Relaxed structures from a DFT study of Ga on Si's site next to Ge on Si's site in SiO2 (P3221)

They can include metastable forms, forms that only their symmetry keeps from distorting, and reference structures, such as a clean host or a free molecule. Many lattices were held, and may come from another functional. Learned potentials proposed many of the starting structures, and made any amorphous part.

A supercell with the defect (1 Ga, 1 Ge, 96 O and 46 Si atoms, net moment 1 μB), relaxed in HSE06:
144
Lattice="-12.2981 4.2602 0 -2.4596 -12.7805 0 7.3788 4.2602 10.8321" pbc="T T T"
Si -6.048 -10.527 0.003
Si -8.482 -6.283 0.036
Si -11.022 -2.038 0.013
Si -6.1 -1.984 0.001
Si -8.53 2.226 0.045
Ga -13.402 -5.941 0.18
O -4.598 -10.282 0.649
O -7.003 -6.011 0.614
O -2.178 -6.005 0.605
O -11.69 -5.944 0.581
O -4.642 -1.772 0.65
O -12 2.466 0.619
O -9.576 -1.767 0.664
O -7.069 2.455 0.66
O -2.18 -2.499 1.147
O -4.585 -6.752 1.187
O -12.034 -2.527 1.169
O -7.104 -2.49 1.156
O -9.548 1.705 1.175
O -4.598 1.753 1.159
O -2.159 -11.096 1.293
O -9.375 -6.808 1.275
Si -3.631 -10.802 1.84
Si -10.874 -6.527 1.821
Si -6.048 -6.513 1.814
Si -1.202 -6.527 1.78
Si -8.554 -2.25 1.813
Si -3.634 -2.27 1.807
Si -11.01 1.984 1.8
Si -6.047 1.981 1.814
O -11.514 -7.887 2.413
O -1.735 -7.914 2.415
O 0.757 -3.648 2.448
O -6.58 -7.89 2.453
O -9.046 -3.632 2.47
O -4.142 -3.647 2.472
O -6.568 0.605 2.464
O -1.761 0.615 2.455
O 1.362 -1.128 2.926
O -3.603 -9.669 3.001
O -10.844 -5.458 3.04
O -6.01 -5.396 2.98
O -1.117 -5.417 2.952
O -3.579 -1.166 2.982
O -8.48 -1.118 2.959
O -5.984 3.111 2.958
Si -7.519 -8.522 3.602
Si -2.644 -8.529 3.606
Si -9.945 -4.274 3.644
Si -5.076 -4.26 3.636
Si -0.171 -4.286 3.602
Si -7.537 0.012 3.61
Si -2.655 -0.018 3.627
Si -10.01 4.289 3.56
O -8.477 -7.398 4.243
O -8.461 1.168 4.239
O 1.351 1.155 4.225
O -3.557 -7.378 4.263
O -10.897 -3.151 4.293
O -6.004 -3.122 4.3
O -1.092 -3.142 4.26
O -3.591 1.106 4.297
O 0.774 -4.912 4.749
O -9.095 3.667 4.733
O -1.685 -9.133 4.756
O -8.979 -4.866 4.794
O -4.154 -4.893 4.801
O -6.622 -0.618 4.775
O -1.686 -0.634 4.762
O -4.127 3.634 4.764
Si -8.533 -6.285 5.407
Si -3.622 -6.273 5.432
Si 1.313 -6.269 5.425
Si -6.083 -1.977 5.435
Si -1.149 -2.006 5.403
Si -3.649 2.249 5.433
Si -8.55 2.305 5.382
Si 1.281 2.258 5.398
O -7.065 -6.107 6.045
O -7.094 2.615 5.997
O -2.168 -6.025 6.075
O 0.299 -1.759 6.054
O -9.537 -1.736 6.076
O -4.62 -1.699 6.056
O -2.203 2.472 6.1
O 2.731 2.49 6.058
O -4.61 -6.792 6.606
O 0.303 -6.756 6.585
O -2.157 -2.496 6.565
O 2.76 -2.462 6.555
O -7.067 -2.45 6.627
O -4.679 1.779 6.58
O 0.268 1.759 6.553
O -7.097 6.022 6.558
Si -6.096 -6.651 7.203
Si -1.15 -6.511 7.229
Si -3.607 -2.225 7.19
Si 1.312 -2.235 7.219
Si -6.151 2.036 7.172
Si -1.169 1.99 7.239
Si 3.75 2.008 7.21
Si -8.54 -2.218 7.252
O -6.78 0.66 7.706
O -4.153 -3.646 7.752
O -4.167 4.745 7.819
O -1.668 -7.886 7.884
O -9.039 -3.618 7.87
O 0.8 -3.615 7.873
O -1.661 0.612 7.913
O 3.247 0.638 7.886
O -6.111 -5.589 8.433
O -1.075 -5.38 8.375
O 3.793 -5.379 8.432
O -3.528 -1.167 8.398
O 1.37 -1.108 8.372
O -6.083 3.082 8.4
O -1.08 3.13 8.381
O 3.836 3.142 8.354
Si 2.322 -8.519 9.016
Ge -5.077 -4.356 9.001
Si -0.125 -4.255 9.03
Si 2.287 0.036 9.035
Si -7.617 0.118 8.981
Si -5.108 4.199 9.021
Si -0.156 4.275 9.031
Si -2.593 -0.033 9.068
O -6.206 -3.057 9.562
O 3.706 -2.994 9.577
O 1.338 1.189 9.642
O 1.39 -7.393 9.682
O -1.067 -3.136 9.699
O -3.542 1.099 9.697
O -6.008 5.372 9.656
O -1.099 5.434 9.654
O -6.601 -0.272 10.14
O 0.809 -4.894 10.178
O -1.66 -0.657 10.223
O 3.186 -0.547 10.244
O -4.17 3.591 10.181
O 5.721 3.614 10.157
O 0.757 3.671 10.215
O -4.118 -4.849 10.327
Si 3.728 -1.955 10.815
Si 6.214 2.232 10.815
